First-principles data

* bare MgO(100), one impact of a neutral 5 eV H atom, incident along the normal, on a line that passes 1.09 Å from O at the top and 1.11 Å from Mg at the top, slab at 0 K: r²SCAN molecular dynamics (remark: the total energy wasn't well conserved; one trajectory, not a mean) highest recoil energy among the slab's magnesium atoms 0.65 eV, highest recoil energy among the slab's oxygen atoms 0.40 eV